HSE06 run on RbZnP (space group P63/mmc) finished: computed energy band gap = 1.5 eV
SCAN run on La2RuCu3 (space group R-3m) finished: computed energy band gap = 0.0 eV